Calculated properties

Calculations on gaseous MnMe(CO)4 (name: tetracarbonyl(methyl)manganese) with binary-encounter-Bethe (BEB) theory on Hartree-Fock orbitals with an ωB97M-V threshold (remark: not checked against measurements; Hartree-Fock's electronic state may differ from DFT's) yield a 70 eV total electron ionisation (EI) cross-section of 15.7 Å², a 100 eV total electron ionisation (EI) cross-section of 16.2 Å², a 200 eV total electron ionisation (EI) cross-section of 14.0 Å², a 500 eV total electron ionisation (EI) cross-section of 8.90 Å² and a 1000 eV total electron ionisation (EI) cross-section of 5.58 Å².
With binary-encounter-Bethe (BEB) theory on Hartree-Fock orbitals with an ωB97M-V threshold, we obtain for gaseous Zr(NH2)4 (name: tetraamidozirconium) (remark: not checked against measurements; Hartree-Fock's electronic state may differ from DFT's) a 70 eV total electron ionisation (EI) cross-section of 15.1 Å², a 100 eV total electron ionisation (EI) cross-section of 14.8 Å², a 200 eV total electron ionisation (EI) cross-section of 11.9 Å², a 500 eV total electron ionisation (EI) cross-section of 7.09 Å² and a 1000 eV total electron ionisation (EI) cross-section of 4.32 Å².
Calculations on gaseous P(iPr)Cl2 (name: dichloro(isopropyl)phosphine) with binary-encounter-Bethe (BEB) theory on Hartree-Fock orbitals with an ωB97M-V threshold (remark: not checked against measurements) yield a 70 eV total electron ionisation (EI) cross-section of 17.1 Å², a 100 eV total electron ionisation (EI) cross-section of 16.5 Å², a 200 eV total electron ionisation (EI) cross-section of 12.8 Å², a 500 eV total electron ionisation (EI) cross-section of 7.39 Å² and a 1000 eV total electron ionisation (EI) cross-section of 4.44 Å².
Calculations on gaseous AgMe (name: methylsilver) with binary-encounter-Bethe (BEB) theory on Hartree-Fock orbitals with an ωB97M-V threshold (remark: not checked against measurements; Hartree-Fock's electronic state may differ from DFT's) yield a 70 eV total electron ionisation (EI) cross-section of 8.41 Å², a 100 eV total electron ionisation (EI) cross-section of 8.31 Å², a 200 eV total electron ionisation (EI) cross-section of 6.88 Å², a 500 eV total electron ionisation (EI) cross-section of 4.22 Å² and a 1000 eV total electron ionisation (EI) cross-section of 2.61 Å².
Calculations on gaseous InMe2Ph (name: dimethyl(phenyl)indium) with binary-encounter-Bethe (BEB) theory on Hartree-Fock orbitals with an ωB97M-V threshold (remark: not checked against measurements) yield a 70 eV total electron ionisation (EI) cross-section of 22.7 Å², a 100 eV total electron ionisation (EI) cross-section of 22.1 Å², a 200 eV total electron ionisation (EI) cross-section of 17.6 Å², a 500 eV total electron ionisation (EI) cross-section of 10.4 Å² and a 1000 eV total electron ionisation (EI) cross-section of 6.37 Å².
With binary-encounter-Bethe (BEB) theory on Hartree-Fock orbitals with an ωB97M-V threshold, we obtain for gaseous RhOBr (name: bromooxorhodium) (remark: not checked against measurements; its ionization threshold is unsure; Hartree-Fock's electronic state may differ from DFT's) a 70 eV total electron ionisation (EI) cross-section of 9.82 Å², a 100 eV total electron ionisation (EI) cross-section of 9.64 Å², a 200 eV total electron ionisation (EI) cross-section of 7.85 Å², a 500 eV total electron ionisation (EI) cross-section of 4.74 Å² and a 1000 eV total electron ionisation (EI) cross-section of 2.91 Å².
With binary-encounter-Bethe (BEB) theory on Hartree-Fock orbitals with an ωB97M-V threshold, we obtain for gaseous SeH(NCO) (name: hydrido(isocyanato)selenium) (remark: not checked against measurements) a 70 eV total electron ionisation (EI) cross-section of 8.10 Å², a 100 eV total electron ionisation (EI) cross-section of 7.99 Å², a 200 eV total electron ionisation (EI) cross-section of 6.46 Å², a 500 eV total electron ionisation (EI) cross-section of 3.85 Å² and a 1000 eV total electron ionisation (EI) cross-section of 2.35 Å².
Calculations on gaseous InH2(OSiMe3) (name: dihydrido(trimethylsiloxo)indium) with binary-encounter-Bethe (BEB) theory on Hartree-Fock orbitals with an ωB97M-V threshold (remark: not checked against measurements) yield a 70 eV total electron ionisation (EI) cross-section of 18.1 Å², a 100 eV total electron ionisation (EI) cross-section of 17.7 Å², a 200 eV total electron ionisation (EI) cross-section of 14.2 Å², a 500 eV total electron ionisation (EI) cross-section of 8.45 Å² and a 1000 eV total electron ionisation (EI) cross-section of 5.17 Å².